Calculated properties

Q: What does r²SCAN give for BaMgAg₂Au in Imm2, no. 44?
A: The Ag–Ag nearest-neighbor distance is 2.79 Å, the minimum magnesium–gold bond distance d_min is 2.79 Å and the minimum barium–gold bond distance d_min is 3.41 Å.

Q: What does r²SCAN give for CeNi₂Al₃ in P6/mmm, no. 191?
A: The minimum nickel–aluminum bond distance d_min is 2.52 Å and the minimum cerium–nickel bond distance d_min is 3.04 Å.

Task: estimate the r²SCAN result for TbPdGa₂ in Cmcm, no. 63.
Answer: Ga–Ga nearest-neighbor distance 2.57 Å, minimum palladium–gallium bond distance d_min 2.66 Å and minimum terbium–palladium bond distance d_min 2.93 Å

Q: What does r²SCAN+rVV10 give for Y₆BiSb₃Te₂ in C2/m, no. 12?
A: The minimum yttrium–antimony bond distance d_min is 3.04 Å, the minimum yttrium–bismuth bond distance d_min is 3.12 Å and the minimum yttrium–tellurium bond distance d_min is 3.13 Å.

Q: What does r²SCAN give for Sc₆Fe₂Zn in Immm, no. 71?
A: The Fe–Fe nearest-neighbor distance is 2.20 Å, the minimum scandium–iron bond distance d_min is 2.63 Å and the minimum scandium–zinc bond distance d_min is 2.84 Å.

Task: estimate the r²SCAN+U+rVV10 result for BaCoBr₄ in I4₁/amd, no. 141.
Answer: minimum cobalt–bromine bond distance d_min 2.41 Å and minimum barium–bromine bond distance d_min 3.26 Å

Task: estimate the r²SCAN result for Cu₂ZnMnS₄ in I4̄2m, no. 121.
Answer: minimum copper–sulfur bond distance d_min 2.27 Å, minimum manganese–sulfur bond distance d_min 2.31 Å and minimum zinc–sulfur bond distance d_min 2.33 Å

Task: estimate the r²SCAN result for indium sesquioxide in R3m, no. 160.
Answer: minimum indium–oxygen bond distance d_min 2.03 Å